DFT results

When a Si atom (bonded to 1 O at 1.64 Å, 1 H at 1.65 Å and 2 Si at 2.33 to 2.35 Å; bonded to the added H; 2.8 Å into the Si from the interface) at an O vacancy with added H (charge +1; 1.3 Å into the Si from the interface) in a stack of model 2 of the SiO₂/Si(001) interface is calculated with HSE06 ΔSCF (remark: atoms' shifts narrowly missed their lab check; one small model of the interface; the frozen core made Si's shifts 12% too large in test molecules), the core-level Si 2p binding-energy shift (relative to the mean line inside the Si without the defect) is 2.19 eV.